Calculated properties

Q: What does PET-OMat-S (machine-learned potential) give for InSe in I4/mmm (under biaxial strain of +0.5% in the (001) plane)?
A: The energy relative to the unstrained structure is 0.360 meV atom⁻¹ and the ⟨σ$_∥$⟩ (tension positive) is 0.448 GPa.

Task: estimate the DFT (PBEsol) result for monoclinic ZrO2 in P21/c (-1.5% uniaxial strain along [001]).
Answer: energy relative to the unstrained structure 1.459 meV atom⁻¹ and uniaxial stress (tension positive) -2.355 GPa

Q: What does SevenNet-0+D3(BJ) (machine-learned potential) give for HfSn$_4$S$_4$Se$_6$ in P3m1 (under biaxial strain of +2% in the (0001) plane)?
A: The energy relative to the unstrained structure is 5.917 meV atom⁻¹ and the ⟨σ$_∥$⟩ (tension positive) is 2.091 GPa.

Q: What does r2SCAN meta-GGA give for Nb$_5$V$_2$ in I4/mmm (under biaxial strain of -1.2% in the (001) plane)?
A: The energy relative to the unstrained structure is 4.223 meV atom⁻¹ and the ⟨σ$_∥$⟩ (tension positive) is -3.260 GPa.

Task: estimate the DFT (PBEsol) result for AlAsSSe3 in P1 (+0.8% uniaxial strain along [010]).
Answer: energy relative to the unstrained structure -0.025 meV atom⁻¹ and uniaxial stress (tension positive) 0.101 GPa

Q: What does rev-vdW-DF2 give for La$_2$PbI$_2$ in R$\bar{3}$m (under biaxial strain of +0.5% in the (001) plane)?
A: The energy relative to the unstrained structure is 0.306 meV atom⁻¹ and the ⟨σ$_∥$⟩ (tension positive) is 0.257 GPa.

Q: What does PET-MAD-S 1.6 (machine-learned potential) give for ZrTi$_2$SnS$_8$ in C2/m (applied [010]–[001] shear of +3%)?
A: The energy relative to the unstrained structure is 1.148 meV atom⁻¹ and the shear component of the stress tensor is 0.599 GPa.

Q: What does PET-OMat-S (machine-learned potential) give for Lu6Se5 in C2/m (+0.8% biaxial strain in the (001) plane)?
A: The energy relative to the unstrained structure is 0.929 meV atom⁻¹ and the ⟨σ$_∥$⟩ (tension positive) is 0.777 GPa.

Q: What does MACE-MPA-0 (machine-learned potential) give for TiMoTaC$_3$ in P3m1 ([0001] axis strained uniaxially by -1%)?
A: The energy relative to the unstrained structure is 1.417 meV atom⁻¹ and the uniaxial stress (tension positive) is -4.282 GPa.

Q: What does r2SCAN meta-GGA give for AgCuHgGeTe4 in I-4 (+1.6% uniaxial strain along [110])?
A: The energy relative to the unstrained structure is 1.064 meV atom⁻¹ and the uniaxial stress (tension positive) is 0.739 GPa.

Q: What does DFT (PBEsol) give for Ag2SiSeTe2 in Cmc21 (+1.6% biaxial strain in the (100) plane)?
A: The energy relative to the unstrained structure is 2.949 meV atom⁻¹ and the ⟨σ$_∥$⟩ (tension positive) is 1.089 GPa.

Q: What does r²SCAN+rVV10 give for C$_5$FeO$_5$ in C2/c (under biaxial strain of -2.4% in the (100) plane)?
A: The energy relative to the unstrained structure is 1.363 meV atom⁻¹ and the ⟨σ$_∥$⟩ (tension positive) is -0.681 GPa.